Q: What does HISS give for the (100) facet of BaIn<sub>2</sub>Te<sub>4</sub> (I422) (12.7 Å thick film)?
A: The calculated band gap is 2.26 eV.